DFT results

| Formula | System | Method | Remark | Result |
|---|---|---|---|---|
| (0001)-oriented wurtzite-phase ZnO, surface-hydroxylated to 5.6 bridging OH groups/nm² | surface Zn atom (bonded to 4 O; 1.2 Å below the adsorbate-free surface's top heavy atom; one of 3 alike) beside reacted SiCl4 (split into Cl3Si (on O) and Cl (on Zn)), coverage 0.92 per nm² | r2SCAN ΔSCF on r2SCAN+rVV10 geometries | its lab check passed, but had no case like this; the slab has an unscreened polarization field; the slab's own field lowers the top's lines by roughly 0.2 eV against the substrate's; other products may be lower | zinc 2p3/2 core-electron binding energy shift (ΔCEBE) from the same level in the substrate 0.56 eV; Zn 2p3/2 BE shift from the substrate line (initial-state part only) 0.35 eV |
| bare amorphous InGaZnO₄ substrate | surface Zn atom (bonded to 3 O, and to Cl of the adsorbate; 1.7 Å below the adsorbate-free surface's top heavy atom) beside intact adsorbed SiMe3Cl, coverage 0.86 per nm² | PBEsol ΔSCF on r2SCAN+rVV10 geometries | its lab check passed, but had no case like this; one small patch, and a learned potential made the glass; at best metastable, as a reacted form is lower | zinc 2p3/2 core-electron binding energy shift (ΔCEBE) from the same level in the substrate 0.50 eV |